When a neutral Si vacancy (next to 2 Ge and 2 Si) in Ge2Si3 (space group I41) (40-atom cell, Ge-rich) is calculated with HSE06 (remark: doubtful: it includes the strain energy of another functional's geometry), the defect formation energy is 3.8 eV. We ran HSE06 on neutral H(i) in CaF2 (space group #189) (27-atom simulation cell) and found that its calculated widest gap near the Fermi level is 4.165 eV, its calculated gap between filled and empty levels is 4.165 eV, its net spin moment of the cell is 1 μB and its largest spin moment on one atom is 0.315 μB. Experiment gives undoped CaF2 (Fm-3m) a band gap of 12.0 eV (approximate value).